Compound; Space group; System; Method; Remark; Result
amorphous In-Ga-O with In:Ga = 3:1; -; "O atom (bonded to 4 In; 2.95 Å from the defect) at an O vacancy (charge +2; the missing O was bonded to 2 In and 1 Ga; nearest metals Ga at 2.1 Å, In at 2.5 Å, In at 2.7 Å, In at 3.1 Å and In at 3.2 Å)"; DFT-r2SCAN; "such values missed their lab check; a learned potential made the glass; the sign means little, as η is near 1"; "¹⁷O quadrupole coupling C_Q (eQV_zz/h) -5.03 MHz; quadrupolar asymmetry 0.97"
silicon-rich amorphous SiN:H containing 13 at.% hydrogen (modeled as Si₅₂N₅₆H₁₆); -; reaction Si-H + NH3 → Si-NH2 + H2 of one molecule with one Si-H bond, mean over 3 typical bonds; rev-vdW-DF2 on r2SCAN+rVV10 geometries; "the same calculation in r2SCAN+rVV10 missed its lab check on reaction energies; the glass is a bond-switching model"; energy of reaction (referenced to the free gas and pristine glass, with the byproduct desorbed to the gas phase, negative when favorable) -0.33 eV
2L GaS in the parallel AbbA BccB structure; -; under a vertical pressure of 1 GPa, sites lettered from the bottom, anions in capitals; r2SCAN+rVV10; not checked against measurements; "perpendicular distance between facing atomic planes of neighbouring layers 3.035 Å; electrostatic potential offset between vacuum plateaus (top minus bottom) -15.5 mV; interlayer C-mode frequency (rigid-layer approximation) 19.8 cm^-1; rigid-layer breathing mode frequency 37.6 cm^-1; site-averaged interlayer electrostatic potential difference φ_upper − φ_lower -15.9 mV; interlayer electron transfer (bottom to top) 0.79 ×10¹² cm⁻²"
Al(CH₃)₂ on the Al/Ir-terminated IrAl(110) surface at an initial Ir adatom coverage of 15.6 nm⁻²; -; 1.02 nm² cell; optB88-vdW//rev-vdW-DF2; "the same calculation in rev-vdW-DF2 missed its lab check on clean surfaces; an adsorbed state may be short-lived"; "formation energy E_f with respect to solid aluminum and gaseous CH₄ and H₂ -1.16 eV; ΔE_ads relative to the clean surface (positive = weaker adsorption) -0.63 eV"
the reaction HCOOH* → CHOH* + O* on Ir(111) precovered with 3.9 CO per nm²; -; 1.03 nm² cell; RPBE//rev-vdW-DF2; the reactant is unbound in this method, so this means little; transition-state energy relative to the adsorbed reactant 1.27 eV
shorted capacitor of tetragonal (P42/nmc) Hf0.5Zr0.5O2 (100) between O-ended RuO2(100) electrodes; -; 8 cation planes thick, ordered alloy, clamped to the polar phase's lattice, pseudocubic indices, fourfold axis in the plane along the polar phase's long axis, rutile RuO2 strained to fit the film, abrupt single-domain model, at the wider of its two interfaces; r2SCAN+rVV10; "not checked against measurements; an electrode reconstructed; the film reconstructed here"; "areal density of O(film)–Ru(electrode) contacts 7.6 per nm²; minimum d(O–Ru) across the interface (film O, electrode Ru) 1.94 Å; average O–Ru contact length (O in the film, Ru in the electrode) 1.98 Å; areal density of Zr(film)–O(electrode) contacts 3.8 per nm²; minimum d(Zr–O) across the interface (film Zr, electrode O) 2.04 Å; average Zr–O contact length (Zr in the film, O in the electrode) 2.13 Å"
crystalline Si₃Ge (P-4m2) with 3.8×10²⁰ cm⁻³ of Tl impurities at 3.12% Ge-site occupancy; -; ordered alloy, periodic array of neutral dopants, at the undoped r2SCAN lattice, no spin-orbit coupling; DFT-r2SCAN; the same calculation in HSE06 missed its lab check; calculated bandgap shift upon doping, measured between the host-like band edges -0.143 eV
aqueous [AsO3(C2H3O2)]²⁻; -; "tetrahedral, singlet, ligand bound by 1 carboxyl O; ligand, in any protonation state: acetate"; B3LYP-D4/C-PCM with no outer waters; -; "ZPE 154.3 kJ mol⁻¹; arsenic coordination number (CN) 4"
an O vacancy near the interface of HfO2 on In-terminated InP(001); -; 0.3 Å into the amorphous HfO2 from interface 1, the upper cation-terminated (001) face of InP against HfO2, total charge 0, reaction: the O vacancy + H2 → 2 H on its cations; DFT-r2SCAN; "one path at one site in one model; HSE06 and r2SCAN have different tops; only H's modes are counted; not checked against measurements"; "ΔE_ZPE‡ (forward, H) -0.086 eV; change in forward barrier height due to zero-point energy, deuterated -0.061 eV; zero-point shift of the backward barrier, protium -0.073 eV; zero-point contribution to the barrier of the back reaction with deuterium -0.051 eV; zero-point energy correction to the reaction energy, with hydrogen -0.013 eV; reaction ZPE change, products minus reactants, with D -0.009 eV"
NaCl-type ZnO with Ti on 4.17% of cation sites, compensated by 4.17% cation-site vacancies; -; stress-free, one quasi-random Zn44Ti2O48 cell; DFT (LDA); the same calculation in r2SCAN+rVV10 missed its lab check; relative energy with respect to the wurtzite phase 146.3 meV per formula unit
dissociative electron attachment to gas-phase Mo(CO)₅(py) yielding Mo(CO)₅⁻ and pyridine; -; py: pyridine; r2SCAN-D4//ωB97X-D3(BJ); not checked against measurements; thermochemical threshold E_th(0 K) -0.70 eV
unpassivated GaAs(110) surface; -; reaction WF6 → WF5* + F* (dissociative adsorption), 1.35 nm² cell; r2SCAN+rVV10; -; "r(W-As), bond formed, in the product geometry 2.52 Å; r(F-Ga), bond formed, in the product geometry 1.77 Å"
hydroxylated hexagonal La₂O₃(0001) (10.0 OH/nm²); -; "Zr atom (in C9H24N3Zr; bonded to 3 N, and to 2 O of the surface) of the adsorbed product of the step O-H* + Zr(NEtMe)4 → O-Zr(NEtMe)3* + HNEtMe, coverage 0.83 per nm²"; HSE06 ΔSCF on r2SCAN+rVV10 geometries; "its lab check passed, but had no case like this; one of several forms of this termination; the surface is metastable, as it has a lower form; its calibration, in a metal, may not carry over; the product may have lower forms; a little less sure, as it converged slowly; less sure for a transition metal in a compound"; E_B(Zr 3d5/2) (adsorbate-free surface E_vac = 0, calibrated to one experimental line) 184.02 eV
amorphous multicomponent oxide with In, Ga and Zn cations in a mole ratio of 5:1:6; -; "O atom (bonded to 2 In and 2 Zn; 3.21 Å from the defect) at interstitial H (charge +1; as a hydroxyl; nearest metals Zn at 2.5 Å, Zn at 2.5 Å, Zn at 2.5 Å, Zn at 2.6 Å and Zn at 2.8 Å)"; HSE06 on r2SCAN geometries; "such values missed their lab check; a learned potential made the glass; includes a lasting rearrangement of the glass; the sign means little, as η is near 1"; ¹⁷O quadrupole coupling C_Q (eQV_zz/h) -1.48 MHz
silanol-terminated SiO₂ (α-cristobalite, (101) face) with 4.9 single ≡Si–OH sites per nm²; -; "C atom (in a molecule with no bond to the surface; bonded to 3 H and C; one of 3 alike) of intact adsorbed tBuNH2, coverage 0.61 per nm²"; r2SCAN ΔSCF on r2SCAN+rVV10 geometries; not checked against measurements; "core-level C 1s binding-energy shift (relative to C bonded to 3 H and C in gaseous tBuNH2) 0.06 eV; initial-state part of the C 1s shift (relative to C bonded to 3 H and C in gaseous tBuNH2) 0.63 eV; final-state (screening) part of the C 1s shift (relative to C bonded to 3 H and C in gaseous tBuNH2) -0.57 eV"
zircon-type hafnium silicate; -; F_O, net spin 0 μB at charge +1 and 1 μB at charge 0; DFT-HSE06; "one charge is never the lowest (negative U); such values missed their lab check"; Franck–Condon shift d_FC in charge state +1, from the geometry of charge state 0 3.28 eV
aqueous ScCl2(H2O)-OSc(OH)2(H2O); -; before any attack on the bond shown by the dash; B3LYP-D4/C-PCM; -; length of the Sc–O bond to the leaving group 2.020 Å
non-crystalline InGaZnO₄ formed by cooling at 3 kelvin per picosecond; -; "In atom (with a share of the trapped electrons; neighbours O at 2.20, 2.27, 2.28, 2.29 and 2.41 Å; nearest metal Ga at 2.86 Å; 1.78 Å from the defect) at an O vacancy with one H 2.3 Å away (charge -1; as H on metal; the missing O was bonded to 2 In and 1 Ga; the metals nearest to the vacant site are Ga at 1.4 Å, In at 1.8 Å, In at 2.2 Å, Ga at 3.3 Å and Zn at 3.5 Å)"; LAK ΔSCF on r2SCAN geometries; "not checked against measurements; a learned potential made the glass; metals trap two of the electrons, and in HSE06 such forms are almost never as stable as charge +1; without the cell's charged background, about 0.2 eV higher per unit of positive charge"; In 3d chemical shift in binding energy, referenced to the average of all In sites in the defect-free film 0.07 eV
reaction MoO2(acac)2* → MoO2(CH3C(O)CHC(CH2)O)(acac)* + H* on Mo(321) precovered with 5.4 Al per nm²; -; 1.67 nm² cell, acac: acetylacetonate; optB88-vdW//rev-vdW-DF2; the same calculation in rev-vdW-DF2 missed its lab check on clean surfaces' barriers; "transition-state energy relative to the adsorbed reactant 0.19 eV; TS energy vs. gas-phase reactant -5.96 eV"
monoclinic hafnia; -; Hg_Hf, charge -3, spin 1/2, about C1 symmetry, nucleus: O with 3 Hf at 2.06 to 2.12 Å, 2.39 Å from the atom with the most spin; r2SCAN on HSE06 geometries; "this charge is never the stable one; in a test radical the isotropic part was over 25% off the all-electron value"; "isotropic hyperfine interaction with the oxygen-17 nucleus -94.6 MHz; ¹⁷O dipolar hyperfine coupling T (A∥ = a_iso + 2T) -7.33 MHz"
HZO; Pc, No. 7; Sc_Hf–N_O, an ordered alloy, in its lowest form at each charge; DFT-HSE06; not checked against measurements; "lowest principal value of the force dipole tensor at defect charge q = +2, Fermi level at the top of the valence band (positive when it dilates the crystal) -1.2 eV; intermediate principal double-force moment of the defect (elastic dipole, positive = expansive), charge +2, Fermi level at the top of the valence band 5.6 eV; P_1 in the +2 charge state for E_F = E_v (elastic dipole principal values ordered P_1 ≥ P_2 ≥ P_3, positive for dilatation of the crystal) 11.4 eV"
Al₂O₃ on (0001) GaN; -; "N atom (bonded to 1 H at 1.01 Å and 3 Ga at 1.94 to 2.02 Å; bonded to the added H; 1.5 Å into the GaN from the interface at the Ga face (0001) of GaN) at interstitial H (charge +1; 1.3 Å into the GaN from the interface at the Ga face (0001) of GaN) in a stack"; HSE06 ΔSCF; "atoms' shifts narrowly missed their lab check; one small model of the interface; the glass has partly ordered"; N 1s core-level shift relative to the same atom in the defect-free structure 1.15 eV
N on O's site with added H near the interface of amorphous Al2O3 on β-Ga2O3(-201); -; 3.3 Å into the β-Ga2O3 from interface 1; DFT-r2SCAN; "one site in one model; the same calculation in HSE06 missed its lab check"; (+2/0) charge transition level above the VBM of β-Ga₂O₃ 0.29 eV
amorphous Ta₂O₅ with 4.7 OH groups/nm²; -; "C atom (in C2H5Al; bonded to 3 H and C) of the adsorbed product of the step O-H* + O-AlEt2* → (O)2AlEt* + C2H6 (earlier: AlEt3 monomer binds at O-H and loses Et as C2H6), coverage 0.79 per nm²"; HSE06 ΔSCF on r2SCAN+rVV10 geometries; "not checked against measurements; one small patch, and a learned potential made the glass; the surface is metastable, as it has a lower form; the product may have lower forms"; C 1s core-level shift with respect to C bound to 3 H and one C in gas-phase triethylaluminum -1.25 eV
orthorhombic nickel monosilicide; Pnma, No. 62; pair of substitutional platinum (replacing nickel) and interstitial hydrogen atoms, MnP type structure, 96-site supercell, 3.73 Å apart, sharing no host neighbours, H beside 3 Ni and 2 Si; DFT-r2SCAN; -; "change in total relaxation volume on association of the two defects -0.1 Å3; maximum displacement d_max of the host atoms 0.15 Å; Bader charge on Pt -1.63 e; shortest Pt-Si interatomic distance 2.36 Å; off-centre shift of platinum relative to its lattice site 0.03 Å; Bader charge on H -0.28 e"
the reaction Si2H6* + I* → SiH3SiH2* + HI* on Si-terminated HfSi(210) (axes b < c < a); -; -; RPBE//rev-vdW-DF2; "not checked against measurements; an adsorbate has partly split"; reaction energy with each species adsorbed separately 1.10 eV
zircon (ZrSiO₄); -; V_O–Al_Si, charge +2, spin 1/2, about C1 symmetry, nucleus: Zr with 8 O at 2.13 to 2.32 Å, 4.73 Å from the atom with the most spin; PBEsol on HSE06 geometries; "the isotropic part is numerically unsure by about 3 MHz; the isotropic part lacks core polarization"; ⁹¹Zr Fermi contact term A_iso -0.46 MHz
single Ni adatom at a close-packed step on vicinal Au(100); -; -; transition-state theory on PBEsol with r2SCAN+rVV10's prefactor; the same calculation in r2SCAN+rVV10 missed its lab check on barriers; "on-terrace surface-diffusion hopping rate per path at 25 °C 4.4e-07 s⁻¹; on-terrace surface-diffusion hopping rate per path at 100 °C 0.0029 s⁻¹; on-terrace surface-diffusion hopping rate per path at 250 °C 66 s⁻¹; on-terrace surface-diffusion hopping rate per path at 400 °C 17000 s⁻¹"
Ge–O bond cleavage in Ge(OH)₃-OGe(OH)₃ (a cluster model of GeO₂) by HF₂⁻ in aqueous solution; -; 4 further explicit waters, etchant at 1 mol/L, associative path; PBE0-D3(BJ)/SMD//B3LYP-D4; this method missed its lab check; "largest free energy barrier at 25 °C measured from the reactants or any preceding minimum 23.7 kJ mol⁻¹; log10 of the pseudo-first-order Eyring rate constant per bond in s⁻¹ at 25 °C and 1 mol/L etchant 8.6"
otherwise clean InN(11-20); -; reaction Cl* + H* → HCl(g) (recombinative desorption) at two bonded surface atoms (In-Cl and N-H), 1.40 nm² cell; rev-vdW-DF2//r2SCAN+rVV10; "r2SCAN+rVV10 missed its lab check on barriers; no saddle was found"; forward reaction barrier, E_a,fwd 2.41 eV
diamond (carbon); -; Co_C, charge -2, 3 unpaired electrons, no free-carrier scattering, 1e20 defects/cm³; PBEsol (partly with r2SCAN force constants) + T-matrix and Boltzmann transport; "the same calculation in r2SCAN missed its lab check on dopants that give free carriers; leaves out scattering by the defect's spin or reorientation; from a small supercell, whose images affect the defect strongly"; "suppression of the phonon thermal conductivity at 300 K 75 %; Δ(1/κ) at 300 K 1.3 m K/kW"
amorphous Ga-Zn-O with Ga:Zn = 1:1; -; O atom (bonded to 3 Ga and 1 Zn at 1.90 to 2.12 Å), defect-free, quenched sample 4; HSE06 on r2SCAN geometries; "such values missed their lab check; a learned potential made the glass"; ¹⁷O quadrupole coupling C_Q (eQV_zz/h) 3.16 MHz